DFT results

r2SCAN gives CaPd8Al4 in #139 a mean Bader charge on calcium atoms of 1.43 e, a mean Bader charge on palladium atoms of -1.05 e and a mean Bader charge on aluminum atoms of 1.74 e.
r2SCAN gives Y2Ag3Si in Fmmm a mean Bader charge on yttrium atoms of 1.73 e, a mean Bader charge on silver atoms of -0.86 e and a mean Bader charge on silicon atoms of -0.87 e.
r2SCAN+rVV10 gives PdTeI6 in #12 a mean Bader charge on palladium atoms of 0.21 e, a mean Bader charge on tellurium atoms of 0.88 e and a mean Bader charge on iodine atoms of -0.18 e.
r2SCAN gives Mn3PdP2 in #26 a mean Bader charge on manganese atoms of 0.87 e, a mean Bader charge on palladium atoms of -0.40 e and a mean Bader charge on phosphorus atoms of -1.10 e.
r2SCAN gives PdAu3In2 in #12 a mean Bader charge on palladium atoms of -0.62 e, a mean Bader charge on gold atoms of -0.25 e and a mean Bader charge on indium atoms of 0.69 e.
r2SCAN predicts that Sc3Hf2Co2 in C2/m has a mean Bader charge on scandium atoms of 1.31 e, a mean Bader charge on hafnium atoms of 0.24 e and a mean Bader charge on cobalt atoms of -2.21 e.
r2SCAN+U predicts that Cu3FeCmTi3O12 in R-3 has a mean Bader charge on copper atoms of 1.22 e, a mean Bader charge on iron atoms of 1.95 e, a mean net Bader charge per curium atom of 2.13 e, a mean Bader charge on titanium atoms of 2.39 e and a mean Bader charge on oxygen atoms of -1.24 e.
r2SCAN predicts that Ag7O8(NO3) in #42 has a mean Bader charge on silver atoms of 1.10 e, a mean Bader charge on nitrogen atoms of 0.87 e and a mean Bader charge on oxygen atoms of -0.78 e.
r2SCAN predicts that LiSr2La2RuO8 in Imm2 has a mean Bader charge on lithium atoms of 0.90 e, a mean Bader charge on strontium atoms of 1.60 e, a mean Bader charge on lanthanum atoms of 2.10 e, a mean Bader charge on ruthenium atoms of 2.02 e and a mean Bader charge on oxygen atoms of -1.29 e.
r2SCAN predicts that ZrPtSn in F-43m has a mean Bader charge on zirconium atoms of 1.76 e, a mean Bader charge on platinum atoms of -1.92 e and a mean Bader charge on tin atoms of 0.16 e.
r2SCAN gives TlCrS2 in #160 a mean Bader charge on thallium atoms of 0.59 e, a mean Bader charge on chromium atoms of 1.41 e and a mean Bader charge on sulfur atoms of -1.00 e.
r2SCAN predicts that Ti2Ni3In2 in #166 has a mean Bader charge on titanium atoms of 1.37 e, a mean Bader charge on nickel atoms of -0.95 e and a mean Bader charge on indium atoms of 0.06 e.
r2SCAN gives BaFeSn3 in #107 a mean Bader charge on barium atoms of 1.24 e, a mean Bader charge on iron atoms of -0.06 e and a mean Bader charge on tin atoms of -0.39 e.
r2SCAN+U predicts that MgPaPuO6 in #163 has a mean Bader charge on magnesium atoms of 1.76 e, a mean Bader charge on protactinium atoms of 3.03 e, a mean Bader charge on plutonium atoms of 2.62 e and a mean Bader charge on oxygen atoms of -1.24 e.
r2SCAN+rVV10 gives C14H32Br6P2Se in #2 a mean Bader charge on carbon atoms of -0.29 e, a mean Bader charge on hydrogen atoms of 0.05 e, a mean Bader charge on phosphorus atoms of 2.28 e, a mean Bader charge on selenium atoms of 0.38 e and a mean Bader charge on bromine atoms of -0.44 e.
r2SCAN predicts that Sc3Ag4Si4 in #71 has a mean Bader charge on scandium atoms of 1.61 e, a mean Bader charge on silver atoms of -0.68 e and a mean Bader charge on silicon atoms of -0.52 e.
r2SCAN+U predicts that SnGeVO6 in #102 has a mean Bader charge on tin atoms of 2.62 e, a mean Bader charge on germanium atoms of 2.57 e, a mean Bader charge on vanadium atoms of 2.26 e and a mean Bader charge on oxygen atoms of -1.24 e.
r2SCAN predicts that Ba2LaIrO6 in #84 has a mean Bader charge on barium atoms of 1.58 e, a mean Bader charge on lanthanum atoms of 2.06 e, a mean Bader charge on iridium atoms of 2.07 e and a mean Bader charge on oxygen atoms of -1.22 e.
r2SCAN gives Ba2PtZrO6 in Fm-3m a mean Bader charge on barium atoms of 1.58 e, a mean Bader charge on platinum atoms of 1.65 e, a mean Bader charge on zirconium atoms of 2.59 e and a mean Bader charge on oxygen atoms of -1.23 e.
r2SCAN+rVV10 predicts that Bi5O7F in #2 has a mean Bader charge on bismuth atoms of 1.90 e, a mean Bader charge on oxygen atoms of -1.24 e and a mean Bader charge on fluorine atoms of -0.83 e.
r2SCAN+rVV10 gives CsReO2F4 in #113 a mean Bader charge on cesium atoms of 0.96 e, a mean Bader charge on rhenium atoms of 3.26 e, a mean Bader charge on oxygen atoms of -0.77 e and a mean Bader charge on fluorine atoms of -0.67 e.
r2SCAN gives GdZnSn2 in #129 a mean Bader charge on gadolinium atoms of 1.40 e, a mean Bader charge on zinc atoms of -0.18 e and a mean Bader charge on tin atoms of -0.61 e.
r2SCAN gives Ti3CSe3 in #11 a mean Bader charge on titanium atoms of 1.64 e, a mean Bader charge on carbon atoms of -2.07 e and a mean Bader charge on selenium atoms of -0.95 e.
r2SCAN predicts that SrIrIn2Ga2 in #51 has a mean Bader charge on strontium atoms of 1.33 e, a mean Bader charge on iridium atoms of -1.48 e, a mean Bader charge on indium atoms of -0.06 e and a mean Bader charge on gallium atoms of 0.14 e.
r2SCAN gives ScZr2Co in #62 a mean Bader charge on scandium atoms of 1.34 e, a mean Bader charge on zirconium atoms of 0.45 e and a mean Bader charge on cobalt atoms of -2.24 e.
r2SCAN predicts that KH2PO4 in #2 has a mean Bader charge on potassium atoms of 0.89 e, a mean Bader charge on hydrogen atoms of 0.67 e, a mean Bader charge on phosphorus atoms of 3.87 e and a mean Bader charge on oxygen atoms of -1.52 e.
r2SCAN+rVV10 gives Ba3ScP3 in #62 a mean Bader charge on barium atoms of 1.32 e, a mean Bader charge on scandium atoms of 1.64 e and a mean Bader charge on phosphorus atoms of -1.86 e.
r2SCAN predicts that RbK3P2O7 in #20 has a mean Bader charge on rubidium atoms of 0.88 e, a mean Bader charge on potassium atoms of 0.87 e, a mean Bader charge on phosphorus atoms of 3.84 e and a mean Bader charge on oxygen atoms of -1.60 e.
r2SCAN predicts that Ca5(PO4)3 in #176 has a mean Bader charge on calcium atoms of 1.61 e, a mean Bader charge on phosphorus atoms of 3.87 e and a mean Bader charge on oxygen atoms of -1.60 e.
r2SCAN+rVV10 gives C7H10FN3O3S in #2 a mean Bader charge on carbon atoms of 0.31 e, a mean Bader charge on hydrogen atoms of 0.34 e, a mean Bader charge on oxygen atoms of -1.41 e, a mean Bader charge on nitrogen atoms of -1.34 e, a mean Bader charge on sulfur atoms of 3.39 e and a mean Bader charge on fluorine atoms of -0.69 e.
r2SCAN+rVV10 gives RbAg2AsS4 in #23 a mean Bader charge on rubidium atoms of 0.81 e, a mean Bader charge on silver atoms of 0.42 e, a mean Bader charge on arsenic atoms of 1.19 e and a mean Bader charge on sulfur atoms of -0.71 e.
r2SCAN+rVV10 gives C13H12Cl2FeN3O3 in P-1 a mean Bader charge on nitrogen atoms of -1.36 e, a mean Bader charge on hydrogen atoms of 0.14 e, a mean Bader charge on iron atoms of 1.72 e, a mean Bader charge on carbon atoms of 0.43 e, a mean Bader charge on oxygen atoms of -1.20 e and a mean Bader charge on chlorine atoms of -0.63 e.